Computed values

compound, space group, case, functional, workfunction [eV]
hexagonal TaWC2, P-6m2, "(11-20) face, 4.4 Å thick layer", PBEsol, 4.4
ScPdGa, -, "(001) film, about 8 Å thick, with Si for the outermost Ga", optPBE-vdW, 4.6